AgCrSnS3 (space group Cmcm) was studied in r²SCAN shifted to the HSE06 gap, where its refractive index along the a axis at 589 nm equals 2.79, its b-axis refractive index at 589 nm equals 3.58 and its refractive index for 589 nm light polarised parallel to the c-axis equals 3.52.
Cu2MgSiSe4 (space group I-42m) was studied in r²SCAN shifted to the HSE06 gap, where its ordinary refractive index at 589 nm equals 2.82 and its refractive index for 589 nm light polarised parallel to the c-axis equals 2.93.
BaPb3Ti4O12 (space group Pmm2) was studied in r²SCAN shifted to the HSE06 gap, where its refractive index along the a axis at 589 nm equals 2.43, its b-axis refractive index at 589 nm equals 2.43 and its refractive index for 589 nm light polarised parallel to the c-axis equals 2.42.
Within r²SCAN+U shifted to the HSE06 gap, MgTi14O25 (space group C2/c) is found to have a refractive index at 589 nm for light polarized at 7° to a of 1.71, a refractive index at 589 nm nearly normal to the ab plane of 2.03 and a b-axis refractive index at 589 nm of 2.26.